3C-silicon carbide, molybdenum hopping between interstitial positions, q=+1, unpaired electrons: 1 by RPA+ on HSE06's orbitals (remark: this method missed its lab check) => barrier to long-range migration in 3D 2.04 eV
In2O3, Ag migration by the interstitial mechanism, bixbyite, charge +1 by HSE06 (remark: this method missed its lab check) => barrier to long-range migration in 3D 1.19 eV
HfO2, Al migration by the vacancy mechanism, monoclinic, on Hf's site, paired with a vacancy of Hf, charge -5 by HSE06 (remark: The guest and the vacancy have formal charges of one sign, so they may repel, and be kept together only by the definition; this method missed its lab check) => barrier height for migration in the [0 0 1] direction 2.15 eV
zinc-blende ZnTe, sulfur hopping between interstitial positions, q=-2 by CCSD(T) embedded in RPA+ (remark: this method missed its lab check) => barrier to long-range migration in 3D 0.93 eV
Sr2FeTaO6 (space group #14), migration of the oxygen vacancy, ion charge: -2, path: the easiest by r2SCAN+U on a learned potential's paths => migration barrier 0.85 eV
ZrO2, C migration by the interstitial mechanism, monoclinic, charge +4 by r2SCAN (remark: this method missed its lab check) => barrier height for migration in the [0 0 1] direction 0.80 eV
BeO, B migration by the interstitial mechanism, wurtzite, charge -1 by CCSD(T) embedded in RPA+ (remark: this method missed its lab check) => E_mig (within the (0 0 1) plane) 0.99 eV
Ba3Sc2O5S (space group P4/mmm), Ba migration by the vacancy mechanism, charge: 2, path: the easiest by HSE06 on a learned potential's paths => migration barrier 1.99 eV
corundum aluminum oxide (space group #167), scandium–vacancy pair moving on the aluminum sublattice, q=-3 by HSE06 => E_mig for 3D diffusion 2.50 eV, highest transition-state energy among solute hops 2.31 eV
Zn2TiO4 (space group P4322), Zn migration by the interstitial mechanism, charge: 2, path: the easiest by r2SCAN on a learned potential's paths => migration barrier 0.24 eV
YCo2In (space group #51), migration of the cobalt vacancy, path: the easiest by r2SCAN on a learned potential's paths => migration barrier 1.26 eV
zinc-blende boron arsenide, antimony hopping between interstitial positions, q=+1 by RPA+ on r2SCAN's orbitals (remark: this method missed its lab check) => barrier to long-range migration in 3D 2.97 eV